Relaxed structures from a DFT study of the reaction O-H* + AlMe2(OiPr) → O-AlMe(OiPr)* + CH4 (first ligand exchange) on hydroxylated monoclinic HfO2(-111), with 2.3 terminal OH, 2.3 bridging OH and 2.3 H2O per nm²

They can include metastable forms and reference structures, such as a clean host or a free molecule. Learned potentials proposed many of the starting structures, and made any amorphous part.

A slab (AlC4H33Hf36O85), relaxed in r2SCAN+rVV10 with the first 54 atoms held:
159
Lattice="11.8704 0 0 -4.9449 11.0328 0 0 0 27.5" pbc="T T F"
H 5.781 0.335 6.001
H 0.175 4.016 6.001
H 6.436 7.677 6
H 2.74 1.61 6.149
H 3.403 8.965 6.148
O 3.085 2.509 6.249
H 2.27 3.106 6.204
H 9.008 5.277 6.155
H 8.532 6.772 6.205
O 3.746 9.864 6.249
H 2.931 10.46 6.204
O -2.521 6.178 6.25
O 6.57 0.337 6.549
O 7.226 7.679 6.548
O 0.965 4.016 6.55
H 7.351 2.435 6.778
H 1.745 6.111 6.779
H -3.86 9.795 6.774
O 7.866 3.129 7.224
O 2.26 6.805 7.224
O -3.345 10.486 7.223
O 10.631 0.476 7.784
O 5.025 4.154 7.785
O -0.58 7.831 7.784
O 4.208 0.469 7.934
O -1.397 4.146 7.936
O 4.867 7.824 7.935
Hf 9.511 2.274 8.338
Hf 3.906 5.952 8.338
Hf -1.699 9.63 8.337
Hf 3.778 2.548 8.42
Hf -1.828 6.225 8.42
Hf 4.438 9.903 8.42
O 8.237 0.675 8.486
O 2.632 4.353 8.487
O -2.974 8.031 8.483
Hf 6.253 0.118 8.597
O 1.75 1.951 8.561
Hf 0.649 3.796 8.598
O 8.016 5.628 8.565
Hf 6.913 7.473 8.598
O 2.41 9.307 8.561
Hf 0.501 0.396 8.899
Hf 6.766 4.074 8.9
Hf 1.161 7.751 8.899
O 5.815 2.093 9.198
O 0.21 5.771 9.199
O 6.476 9.449 9.198
O -0.583 2.231 9.48
O 5.682 5.909 9.48
O 0.077 9.586 9.479
O 8.479 3.11 9.806
O 2.873 6.789 9.806
O -2.731 10.466 9.805
O 3.739 2.839 10.459
O -1.869 6.527 10.456
O 4.401 10.2 10.458
O 6.616 0.175 10.846
O 1.013 3.833 10.838
O 7.28 7.518 10.839
O 0.204 0.289 11.022
O 6.472 3.965 11.022
O 0.859 7.652 11.025
Hf 5.458 1.994 11.359
Hf -0.144 5.675 11.355
Hf 6.127 9.349 11.358
O 4.203 0.413 11.606
Hf -0.267 2.288 11.613
O -1.4 4.09 11.597
Hf 6 5.969 11.615
O 4.868 7.771 11.607
Hf 0.388 9.66 11.66
O 9.636 1.686 11.805
Hf 8.513 3.493 11.805
O 4.042 5.358 11.803
Hf 2.901 7.167 11.799
O -1.561 9.035 11.832
Hf -2.692 10.835 11.823
Hf 8.395 0.098 12.028
Hf 2.791 3.778 12.03
Hf -2.818 7.451 12.038
O 1.768 1.796 12.394
O 8.036 5.481 12.396
O 2.427 9.169 12.371
O 7.227 1.94 12.603
O 1.629 5.616 12.551
O -3.975 9.294 12.579
O 4.528 2.921 12.943
O -1.105 6.588 12.934
O 5.179 10.294 12.932
O -0.273 2.62 13.627
O 6.016 6.299 13.626
O 0.412 10.034 13.688
O 8.831 3.544 13.935
O 3.234 7.223 13.918
O -2.361 10.891 13.984
O 2.417 3.689 14.153
O -3.176 7.347 14.183
O 3.101 11.027 14.179
Hf 1.474 1.696 14.509
Hf 7.742 5.379 14.532
Hf 2.143 9.038 14.492
Hf 7.595 1.962 14.758
Hf 1.981 5.641 14.767
O 0.886 7.462 14.778
Hf -3.61 9.316 14.797
O 0.237 0.133 14.903
O 6.517 3.807 14.913
O -0.006 5.076 14.891
O 6.259 8.77 14.855
O 5.632 1.419 15.039
Hf 4.454 3.257 14.976
Hf -1.138 6.898 14.966
Hf 5.129 10.567 14.964
Hf -1.276 3.5 15.097
Hf 4.992 7.182 15.081
Hf -0.608 10.867 15.271
O 4.023 5.314 15.445
O 9.596 1.63 15.51
O -1.595 8.957 15.509
O 3.204 1.687 15.568
O 9.484 5.299 15.641
O 3.887 8.975 15.626
O 0.38 2.661 16.193
O 6.646 6.356 16.187
O 1.094 9.784 16.161
H 0.897 3.381 16.601
H 7.152 7.086 16.597
O 1.674 5.332 16.818
O 7.851 8.947 16.831
O 7.325 1.616 16.92
H 1.539 10.273 16.858
O 4.946 3.284 17.143
O -0.381 6.914 17.121
H 0.4 6.275 17.162
H 0.024 7.794 17.178
H 6.577 9.923 17.194
O 5.801 10.57 17.166
H 11.156 0.411 17.251
H 5.349 4.148 17.292
H 2.48 5.315 17.342
H 8.161 1.573 17.395
H -3.26 8.921 17.419
H 1.925 0.182 17.518
O 4.656 0.482 17.53
Al 5.773 1.858 17.825
H -1.409 9.147 17.941
H 2.394 1.733 18.208
C 2.381 0.659 18.389
C 3.786 0.135 18.631
C -1.112 9.67 18.853
H -0.1 9.348 19.107
H 1.75 0.448 19.256
H 4.181 0.627 19.527
C 6.265 2.104 19.704
H -1.778 9.373 19.665
H 7.065 2.848 19.796
H 6.642 1.189 20.175
H 5.443 2.462 20.331

A slab (AlC4H33Hf36O85), relaxed in r2SCAN+rVV10 with the first 54 atoms held:
159
Lattice="11.8704 0 0 -4.9449 11.0328 0 0 0 27.5" pbc="T T F"
H 5.781 0.335 6.001
H 0.175 4.016 6.002
H 6.436 7.677 6
H 2.74 1.61 6.149
H 3.403 8.965 6.148
O 3.085 2.509 6.249
H 2.27 3.106 6.204
H 9.008 5.277 6.155
O -2.521 6.178 6.25
H 8.532 6.772 6.204
O 3.746 9.864 6.249
H 2.93 10.46 6.204
O 6.57 0.337 6.549
O 7.226 7.679 6.548
O 0.964 4.016 6.55
H 7.351 2.435 6.778
H 1.745 6.111 6.779
H -3.86 9.795 6.774
O 7.866 3.129 7.224
O 2.26 6.805 7.224
O -3.345 10.486 7.223
O 10.631 0.476 7.784
O 5.026 4.154 7.785
O -0.58 7.831 7.784
O 4.208 0.469 7.934
O -1.398 4.146 7.936
O 4.867 7.824 7.936
Hf 9.511 2.274 8.338
Hf 3.906 5.952 8.338
Hf -1.699 9.63 8.337
Hf 3.778 2.548 8.42
Hf -1.828 6.225 8.42
Hf 4.438 9.903 8.42
O 8.237 0.675 8.486
O 2.632 4.353 8.487
O -2.974 8.031 8.483
Hf 6.253 0.118 8.598
O 1.75 1.951 8.561
Hf 0.649 3.796 8.598
O 8.016 5.628 8.565
Hf 6.913 7.473 8.598
O 2.41 9.307 8.561
Hf 0.501 0.396 8.9
Hf 6.766 4.074 8.9
Hf 1.161 7.751 8.899
O 5.815 2.093 9.198
O 0.21 5.771 9.199
O 6.476 9.449 9.198
O -0.583 2.231 9.48
O 5.682 5.909 9.48
O 0.077 9.586 9.479
O 8.479 3.11 9.806
O 2.873 6.789 9.806
O -2.731 10.466 9.805
O 3.738 2.838 10.459
O -1.87 6.526 10.456
O 4.402 10.2 10.458
O 6.616 0.176 10.847
O 1.012 3.833 10.837
O 7.28 7.517 10.839
O 0.204 0.289 11.022
O 6.473 3.965 11.022
O 0.857 7.651 11.024
Hf 5.457 1.995 11.36
Hf -0.143 5.675 11.355
Hf 6.127 9.348 11.358
O 4.203 0.414 11.61
Hf -0.268 2.289 11.613
O -1.401 4.09 11.598
Hf 6 5.968 11.616
O 4.87 7.769 11.608
Hf 0.389 9.659 11.657
O 9.637 1.685 11.805
Hf 8.514 3.492 11.805
O 4.041 5.359 11.799
Hf 2.902 7.164 11.799
O -1.563 9.035 11.83
Hf -2.693 10.835 11.823
Hf 8.395 0.097 12.029
Hf 2.789 3.782 12.031
Hf -2.819 7.45 12.038
O 1.765 1.798 12.393
O 8.035 5.479 12.398
O 2.432 9.166 12.365
O 7.229 1.941 12.604
O 1.628 5.616 12.551
O -3.975 9.293 12.579
O 4.529 2.934 12.941
O -1.106 6.585 12.934
O 5.18 10.289 12.935
O -0.278 2.622 13.63
O 6.015 6.294 13.63
O 0.417 10.021 13.68
O 8.829 3.542 13.938
O 3.238 7.218 13.92
O -2.364 10.894 13.982
O 2.414 3.693 14.152
O -3.178 7.346 14.185
O 3.103 11.024 14.177
Hf 1.468 1.698 14.506
Hf 7.744 5.376 14.535
Hf 2.146 9.032 14.485
Hf 7.585 1.956 14.76
Hf 1.98 5.64 14.775
O 0.887 7.459 14.767
Hf -3.607 9.316 14.798
O 0.233 0.134 14.896
O 6.522 3.803 14.936
O -0.007 5.074 14.905
O 6.264 8.769 14.873
O 5.62 1.415 14.986
Hf 4.455 3.255 14.975
Hf -1.138 6.899 14.965
Hf 5.129 10.565 14.966
Hf -1.283 3.498 15.102
Hf 4.994 7.178 15.088
Hf -0.608 10.865 15.255
O 9.582 1.63 15.524
O 4.025 5.31 15.453
O -1.587 8.953 15.497
O 3.194 1.697 15.565
O 9.484 5.3 15.646
O 3.889 8.973 15.627
O 0.374 2.653 16.199
O 6.651 6.354 16.192
O 1.1 9.778 16.155
H 0.885 3.374 16.611
H 7.158 7.081 16.603
O 1.677 5.365 16.828
O -3.978 8.975 16.841
H 1.574 10.273 16.829
O 7.267 1.515 16.917
O -0.372 6.986 17.121
H 0.039 7.866 17.109
H 11.156 0.437 17.235
O 4.962 3.244 17.153
H 0.403 6.345 17.178
H 6.595 9.955 17.208
O 5.813 10.588 17.169
H 5.399 4.092 17.302
O 4.573 0.457 17.447
H 8.096 1.47 17.404
H 2.484 5.35 17.35
H -3.189 8.904 17.387
H -2.326 10.882 17.4
Al 5.722 1.783 17.843
H 2.632 2.227 18.041
C 3.343 0.196 18.155
H -0.992 9.219 18.663
C 2.753 1.443 18.787
H 1.774 1.209 19.211
C -1.377 10.112 19.156
H 3.387 1.811 19.597
C 6.257 1.925 19.718
H -2.311 9.854 19.661
H 7.079 2.641 19.834
H -0.655 10.428 19.913
H 6.625 0.971 20.111
H 5.467 2.257 20.395

A slab (AlC4H33Hf36O85), relaxed in r2SCAN+rVV10 with the first 54 atoms held:
159
Lattice="11.8704 0 0 -4.9449 11.0328 0 0 0 27.5" pbc="T T F"
H 5.781 0.335 6.001
H 0.175 4.016 6.002
H 6.436 7.677 6
H 2.74 1.61 6.149
H 3.403 8.965 6.148
O 3.085 2.509 6.249
H 2.27 3.106 6.204
H 9.008 5.277 6.155
O -2.521 6.178 6.25
H 8.532 6.772 6.204
O 3.746 9.864 6.249
H 2.93 10.46 6.204
O 6.57 0.337 6.549
O 7.226 7.679 6.548
O 0.964 4.016 6.55
H 7.351 2.435 6.778
H 1.745 6.111 6.779
H -3.86 9.795 6.774
O 7.866 3.129 7.224
O 2.26 6.805 7.224
O -3.345 10.486 7.223
O 10.631 0.476 7.784
O 5.026 4.154 7.785
O -0.58 7.831 7.784
O 4.208 0.469 7.934
O -1.398 4.146 7.936
O 4.867 7.824 7.936
Hf 9.511 2.274 8.338
Hf 3.906 5.952 8.338
Hf -1.699 9.63 8.337
Hf 3.778 2.548 8.42
Hf -1.828 6.225 8.42
Hf 4.438 9.903 8.42
O 8.237 0.675 8.486
O 2.632 4.353 8.487
O -2.974 8.031 8.483
Hf 6.253 0.118 8.598
O 1.75 1.951 8.561
Hf 0.649 3.796 8.598
O 8.016 5.628 8.565
Hf 6.913 7.473 8.598
O 2.41 9.307 8.561
Hf 0.501 0.396 8.9
Hf 6.766 4.074 8.9
Hf 1.161 7.751 8.899
O 5.815 2.093 9.198
O 0.21 5.771 9.199
O 6.476 9.449 9.198
O -0.583 2.231 9.48
O 5.682 5.909 9.48
O 0.077 9.586 9.479
O 8.479 3.11 9.806
O 2.873 6.789 9.806
O -2.731 10.466 9.805
O 3.734 2.844 10.457
O -1.864 6.516 10.457
O 4.398 10.194 10.459
O 6.615 0.154 10.837
O 1.013 3.838 10.84
O 7.277 7.532 10.844
O 0.206 0.286 11.021
O 6.463 3.972 11.025
O 0.866 7.644 11.022
Hf 5.462 1.997 11.356
Hf -0.137 5.669 11.358
Hf 6.119 9.348 11.353
O 4.208 0.41 11.607
Hf -0.269 2.289 11.615
O -1.396 4.092 11.618
O 4.862 7.773 11.606
Hf 0.391 9.64 11.617
Hf 5.996 5.979 11.655
O 9.642 1.682 11.798
Hf 8.504 3.492 11.809
O 4.04 5.358 11.822
Hf 2.913 7.159 11.822
O -1.574 9.038 11.798
Hf -2.694 10.844 11.803
Hf 8.386 0.107 12.028
Hf 2.789 3.773 12.037
Hf -2.815 7.444 12.028
O 1.77 1.799 12.393
O 8.034 5.49 12.377
O 2.426 9.154 12.399
O 7.228 1.936 12.557
O 1.633 5.616 12.579
O -3.983 9.295 12.602
O 4.503 2.913 12.936
O -1.075 6.619 12.931
O 5.188 10.298 12.937
O -0.257 2.599 13.629
O 0.379 9.954 13.639
O 6 6.339 13.662
O 8.828 3.528 13.931
O -2.38 10.887 13.932
O 3.235 7.223 13.987
O 8.021 0.004 14.155
O 2.423 3.659 14.18
O -3.149 7.353 14.166
Hf 1.481 1.695 14.525
Hf 7.714 5.38 14.525
Hf 2.132 9.047 14.519
Hf -3.632 9.304 14.747
Hf 7.583 1.96 14.786
O 6.486 3.781 14.819
O -0.007 5.078 14.847
Hf 1.991 5.629 14.794
O 0.264 0.117 14.933
O 5.596 1.389 14.9
O 0.897 7.481 14.92
Hf 5.119 10.59 14.947
Hf 4.465 3.216 14.971
Hf -1.136 6.878 14.964
O 6.271 8.783 14.952
Hf -1.284 3.497 15.078
Hf -0.624 10.845 15.106
Hf 4.99 7.176 15.258
O 9.628 1.614 15.464
O 4.011 5.267 15.493
O -1.641 8.99 15.547
O 3.212 1.612 15.641
O -2.369 5.294 15.618
O 3.865 9.053 15.606
O 6.778 6.262 16.108
O 0.367 2.65 16.193
O 1.038 10.007 16.203
H 0.876 3.378 16.606
H 1.551 10.722 16.622
O 7.266 1.699 16.84
O 1.599 5.22 16.818
O 7.925 8.795 16.958
H 11.159 0.661 17.117
O 5.163 3.234 17.15
H 5.978 2.638 17.189
H 5.503 4.136 17.247
H 0.312 6.212 17.195
O -0.462 6.858 17.169
O 5.821 10.807 17.188
H -0.054 7.73 17.271
H -3.061 8.842 17.347
H 6.58 10.199 17.281
H 8.064 1.709 17.377
H 2.383 5.212 17.374
Al 7.032 7.271 17.509
O 5.261 7.602 17.488
H 2.605 7.439 17.648
H 4.178 9.282 17.954
C 4.417 8.319 18.407
C 3.129 7.547 18.599
H 8.936 6.176 18.765
H 3.332 6.553 19.009
C 7.949 6.546 19.063
H 2.464 8.074 19.288
H 7.411 5.699 19.499
H 6.069 9.113 19.564
C 5.146 8.546 19.717
H 8.107 7.269 19.869
H 5.397 7.598 20.198
H 4.518 9.123 20.397
